densified amorphous SiO2, reaction Si-O + HF → Si-F + H-O of one molecule with one Si-O bond, at one 1.63 Å bond picked as typical, with the attacked Si bonded to 4 O, and the leaving O to 2 Si at an angle of 148° to the bond by PBE0-D3(BJ) on r2SCAN+rVV10 geometries (remark: barely checked against measurements; the glass is a bond-switching model; probably about 0.2 eV too low, to judge by coupled cluster on molecules) → transition state energy E_TS (referenced to the free gas and pristine glass) 1.26 eV, energy barrier relative to the most stable pre-reaction complex at the bond 0.43 eV
clean W(110), reaction Mo(PhEt)2 → C16H19Mo* + H* (by C-H scission; Mo(PhEt)2 = bis(ethylbenzene)molybdenum) at a full inhibitor layer of trimethoxy(propyl)silane (bound by Si(nPr)(OMe)3 → SiC5H13O2* + CH2O* + ½ H2; 2.0 per nm²), supercell area of 1.48 nm² by rev-vdW-DF2//r2SCAN+rVV10 (remark: not checked against measurements; the inhibitors move aside, over an unknown barrier) → apparent activation energy relative to the separated reactants 1.67 eV, activation barrier from the adsorbed state 2.44 eV, ΔE_TS, inhibited minus uninhibited surface, each at its best site 4.92 eV, E(adsorbed products) − E(separated reactants) 1.07 eV
amorphous Al2O3 with 7.2 OH per nm², reaction O-H* + MoO2Cl2 → O-MoO2Cl* + HCl at a full inhibitor layer of butylamine (bound by BuNH2 + OH* → C4H10N* + H2O; 3.6 per nm²), less one molecule per cell,, 1.11 nm² cell by ωB97M-V//r2SCAN+rVV10 (remark: not checked against measurements; an unconfirmed saddle; one patch of a glass that a learned potential made; the slab has a lower form) → apparent activation energy relative to the separated reactants -0.46 eV, activation barrier from the adsorbed state 0.85 eV
clean Ru(0001), reaction [C4H11O3P]* + Ru(tmm)(CO)3 → [C4H11O3P]Ru(tmm)(CO)2* + CO (Ru(tmm)(CO)3 = tricarbonyl(trimethylenemethane)ruthenium) at a full inhibitor layer of butylphosphonic acid (bound by BuPO3H2 → PC4H10O3* + ½ H2; 5.7 per nm²), supercell area of 1.57 nm² by r2SCAN+rVV10 (remark: not checked against measurements; from a constrained structure, not a true saddle; the reference layer relaxed to a lower form) → apparent activation energy relative to the separated reactants 6.20 eV, activation barrier from the adsorbed state 6.60 eV
β-Si3N4(0001) surface with OH and NH densities of 6.0 and 6.0 nm⁻², respectively, reaction O-[C4H12NSi]* + Hf(NMe2)4 → O-Hf(NMe2)3* + [C4H12NSi]NMe2 (Hf(NMe2)4 = tetrakis(dimethylamido)hafnium) at a full inhibitor layer of bis(dimethylamino)dimethylsilane (bound by SiMe2(NMe2)2 + H* → SiC4H12N* + C2H7N; 2.0 per nm²), less one molecule per cell,, supercell area of 1.50 nm² by optB88-vdW//r2SCAN+rVV10 (remark: not checked against measurements; a structure isn't fully relaxed; from a constrained structure, not a true saddle; the slab has a lower form; the true top may be higher) → apparent activation energy relative to the separated reactants 0.62 eV, activation barrier from the adsorbed state 2.05 eV